DFT results

NiPtGeO6 in Cm was studied in r²SCAN+rVV10, where its Ni–neighbour distance averaged over the 6 closest atoms equals 1.886 Å and its Pt–neighbour distance averaged over the 6 closest atoms equals 2.004 Å.